Task: estimate the r²SCAN+rVV10 with dielectric-dependent hybrid r²SCAN band edges result for the cubic ZnSe(110)/tetragonal Ga2AsP(100) [zincblende (110)] heterointerface (remark: not checked against measurements).
Answer: valence band offset (ZnSe relative to Ga2AsP) -0.98 eV and conduction band offset (ZnSe relative to Ga2AsP) -0.08 eV